DFT results

Q: What does r²SCAN give for vacancy-ordered double perovskite Cs₂SnCl₆?
A: The conduction-band effective mass is 0.60 m_0.

Q: What does PBEsol give for ordered AlP₀.₅As₀.₅ (P3m1, #156) (biaxial ε∥ = +1.2%, (112̄0) plane) (remark: doubtful)?
A: The conduction-band effective mass is 0.32 m_0.

Task: estimate the PBEsol result for CdTe ((110) biaxial strain, ε∥ = -1.5%, ε⊥ = 0).
Answer: conduction-band effective mass 0.06 m_0
Experiment gives unstrained CdTe (F-43m) an electron mass of 0.11 m_e (298 K).

Task: estimate the SCAN result for InAl₂P₂As (I4̄m2, #119) (using the GaAl₂P₂As cell parameters).
Answer: conduction-band effective mass 0.32 m_0

Q: What does PBE give for ZrSnS4 (I-4) (remark: doubtful: it relaxed to a cell whose proportions differ from the given one's by over 8%)?
A: The conduction-band effective mass is 0.66 m_0.

Task: estimate the PBE+D3 result for calcite CaCO3 (R-3c) (remark: doubtful).
Answer: conduction-band effective mass 2.23 m_0

Q: What does PBEsol give for zinc-blende BP (biaxial ε∥ = -2.4%, (001) plane)?
A: The conduction-band effective mass is 0.31 m_0.
As measured, unstrained BP (zincblende, F-43m) has an electron mass of 0.67 m_e (300 K).

Q: What does LDA give for ScAlAs₂ (P4̄m2, #115)?
A: The conduction-band effective mass is 0.46 m_0.

Q: What does PBEsol give for Mg2GeO4 (Fd-3m) (+1.5% biaxial strain in the (001) plane)?
A: The conduction-band effective mass is 0.31 m_0.

Task: estimate the PBE result for cristobalite-type BAsO₄ (I4̄, #82) (pressure: 9 GPa).
Answer: conduction-band effective mass 0.64 m_0

Task: estimate the TPSS result for BN (F4̄3m, #216) (uniaxial [110] strain of -2.4%).
Answer: conduction-band effective mass 0.37 m_0

Q: What does revPBE give for rock-salt BaS (Fm3̄m, #225) (biaxial ε∥ = -1.5%, (111) plane)?
A: The conduction-band effective mass is 0.45 m_0.